DFT results

orthorhombic Sn3O4 (tritin tetroxide) (Aea2, No. 41)
functional: DFT-r2SCAN
net moment: 0.0 μB/atom

cubic yttrium platinum telluride (Y4PtTe3) (Pm-3m, No. 221)
functional: DFT-PBEsol
net moment: 0.0 μB/atom